Computed values

Within r2SCAN, iridium-193 Mössbauer spectra of hexagonal Zr2VIr3 (space group #194) is found to have an Ir quadrupole splitting of -2.71 mm/s, an Ir-site V_zz of -17.4 ×10²¹ V/m² and a η of the EFG at Ir of 0.22. Within r2SCAN, iridium-193 Mössbauer spectra of trigonal Sr3Ir2H12 (space group #164) is found to have an Ir quadrupole splitting of 0.01 mm/s, an Ir-site V_zz of 0.058 ×10²¹ V/m² and a η of the EFG at Ir of 0.00. Within r2SCAN, iridium-193 Mössbauer spectra of tetragonal TiNiIrGa (space group #119) is found to have an Ir quadrupole splitting of -1.27 mm/s, an Ir-site V_zz of -8.22 ×10²¹ V/m² and a η of the EFG at Ir of 0.00. Within r2SCAN, iridium-193 Mössbauer spectra of hexagonal Fe3Ir (space group #194) is found to have an Ir quadrupole splitting of -0.74 mm/s, an Ir-site V_zz of -4.36 ×10²¹ V/m² and a η of the EFG at Ir of 0.79. Iridium-193 Mössbauer spectra of tetragonal ScHfIrGa (space group #99) was studied in r2SCAN, where its Ir quadrupole splitting equals -1.40 mm/s, its Ir-site V_zz equals -9.06 ×10²¹ V/m² and its η of the EFG at Ir equals 0.00. Gold-197 Mössbauer spectra of monoclinic Sr6PdAu2N (space group #14) was studied in r2SCAN, where its Au quadrupole splitting equals 0.90 mm/s, its Au-site V_zz equals 8.11 ×10²¹ V/m² and its η of the EFG at Au equals 0.55. Gold-197 Mössbauer spectra of orthorhombic SrAu2(SO4)4 (space group #70) was studied in r2SCAN, where its Au quadrupole splitting equals 0.83 mm/s, its Au-site V_zz equals 7.55 ×10²¹ V/m² and its η of the EFG at Au equals 0.45. Gold-197 Mössbauer spectra of tetragonal SrScAu (space group #129) was studied in r2SCAN, where its Au quadrupole splitting equals -1.37 mm/s, its Au-site V_zz equals -12.9 ×10²¹ V/m² and its η of the EFG at Au equals 0.00. Gold-197 Mössbauer spectra of orthorhombic TaNiAu (space group #44) was studied in r2SCAN, where its Au quadrupole splitting equals 0.69 mm/s, its Au-site V_zz equals 6.23 ×10²¹ V/m² and its η of the EFG at Au equals 0.49. Within r2SCAN, the 197Au Mössbauer spectrum of NbAuZnGa (space group Pmmm) is found to have an Au quadrupole splitting of 3.00 mm/s, an Au-site V_zz of 28.2 ×10²¹ V/m² and a η of the EFG at Au of 0.17. Within r2SCAN, gold-197 Mössbauer spectra of tetragonal PtCu2Au (space group #123) is found to have an Au quadrupole splitting of 0.77 mm/s, an Au-site V_zz of 7.29 ×10²¹ V/m² and a η of the EFG at Au of 0.00. Iridium-193 Mössbauer spectra of orthorhombic MoIrP (space group #62) was studied in r2SCAN, where its Ir quadrupole splitting equals 1.23 mm/s, its Ir-site V_zz equals 7.40 ×10²¹ V/m² and its η of the EFG at Ir equals 0.70. Iridium-193 Mössbauer spectra of monoclinic GeIrTe4 (space group #12) was studied in r2SCAN+rVV10, where its Ir quadrupole splitting equals 1.26 mm/s, its Ir-site V_zz equals 7.69 ×10²¹ V/m² and its η of the EFG at Ir equals 0.62. Gold-197 Mössbauer spectra of orthorhombic La2AuGa3 (space group #69) was studied in r2SCAN, where its Au quadrupole splitting equals 5.37 mm/s, its Au-site V_zz equals 50.6 ×10²¹ V/m² and its η of the EFG at Au equals 0.02. Within r2SCAN, the 193Ir Mössbauer spectrum of V6RuIr (space group Amm2) is found to have an Ir quadrupole splitting of -0.95 mm/s, an Ir-site V_zz of -5.92 ×10²¹ V/m² and a η of the EFG at Ir of 0.50. Iridium-193 Mössbauer spectra of cubic Ba3Ir4In4 (space group #217) was studied in r2SCAN, where its Ir quadrupole splitting equals -1.97 mm/s, its Ir-site V_zz equals -12.8 ×10²¹ V/m² and its η of the EFG at Ir equals 0.00.